cubic perovskite CsMgCl3 in Pm-3m; r²SCAN+rVV10; theoretical density: 3.42 g cm⁻³; formation energy with respect to competing phases: 13 meV per atom; atomisation energy per atom: 3.64 eV atom⁻¹; vs experimental value: CsMgCl3 (hexagonal, CsNiCl3 type, P63/mmc): density 3.09 g/cm³ (single crystal, X-ray density)
Ca2ZrNbSb2 in No. 115; r²SCAN; theoretical density: 5.46 g cm⁻³; formation energy with respect to competing phases: 101 meV per atom; atomisation energy per atom: 4.36 eV atom⁻¹; DOS(EF): 0.39 per eV per atom
LiMgAlO3 in No. 12; r²SCAN; theoretical density: 3.50 g cm⁻³; formation energy with respect to competing phases: 14 meV per atom; atomisation energy per atom: 5.52 eV atom⁻¹
Pd8P in No. 139; r²SCAN; theoretical density: 11.13 g cm⁻³; atomisation energy per atom: 4.10 eV atom⁻¹; DOS(EF): 1.184 per eV per atom
LaRh3B in No. 221; r²SCAN; theoretical density: 9.86 g cm⁻³; formation energy with respect to competing phases: -38 meV per atom; atomisation energy per atom: 6.02 eV atom⁻¹; DOS(EF): 0.57 per eV per atom
Ba2NiCoO6 in No. 12; r²SCAN+U; theoretical density: 6.10 g cm⁻³; formation energy with respect to competing phases: 1 meV per atom
GdCuOSe in No. 129; r²SCAN; theoretical density: 7.85 g cm⁻³; formation energy with respect to competing phases: -3 meV per atom; atomisation energy per atom: 5.47 eV atom⁻¹
Li2PdH2 in No. 139; r²SCAN; theoretical density: 4.15 g cm⁻³; formation energy with respect to competing phases: -37 meV per atom; atomisation energy per atom: 2.85 eV atom⁻¹; DOS(EF): 0.07 per eV per atom
Th3Ga2 in No. 127; PBE; theoretical density: 10.25 g cm⁻³; formation energy with respect to competing phases: 23 meV per atom; atomisation energy per atom: 5.23 eV atom⁻¹; DOS(EF): 1.46 per eV per atom
Ca2MgO2Cl2 in No. 139; r²SCAN+rVV10; theoretical density: 3.08 g cm⁻³; formation energy with respect to competing phases: 74 meV per atom; atomisation energy per atom: 5.03 eV atom⁻¹
LuPt2Si2 in No. 129; r²SCAN; theoretical density: 12.33 g cm⁻³; formation energy with respect to competing phases: -16 meV per atom; atomisation energy per atom: 6.09 eV atom⁻¹; DOS(EF): 0.45 per eV per atom
Ni21Sn2B6 in No. 225; r²SCAN; theoretical density: 8.84 g cm⁻³; formation energy with respect to competing phases: -24 meV per atom; atomisation energy per atom: 5.14 eV atom⁻¹; DOS(EF): 0.55 per eV per atom
LuIrPo in No. 216; r²SCAN+rVV10; theoretical density: 13.59 g cm⁻³; atomisation energy per atom: 5.63 eV atom⁻¹; DOS(EF): 0.084 per eV per atom
KLaSnO4 in P-421m; r²SCAN; theoretical density: 5.52 g cm⁻³; atomisation energy per atom: 5.26 eV atom⁻¹
double perovskite Cs2NaInF6; r²SCAN; theoretical density: 4.90 g cm⁻³; formation energy with respect to competing phases: -42 meV per atom; atomisation energy per atom: 4.03 eV atom⁻¹; vs experimental value: density 4.87 g/cm³ (K2NaCrF6 type, X-ray density)
Ti4VSn3 in P-31m; r²SCAN; theoretical density: 6.69 g cm⁻³; atomisation energy per atom: 4.48 eV atom⁻¹; DOS(EF): 0.67 per eV per atom